First-principles data

- VInO2 (R-3m): HISS volume 12.8 Å³/atom
- Sr3PbSe4 (P4/mmm), biaxially strained by +1% in the (001) plane: r2SCAN+rVV10 calculated band gap 1.62 eV
- Cs2BaMnBr6 (P-3m1): r2SCAN+rVV10 volume 39.5 Å³/atom
- RbNa2AuO2 (Pnnm): r2SCAN lowest optical phonon at the zone centre (negative if imaginary) 39.76 cm⁻¹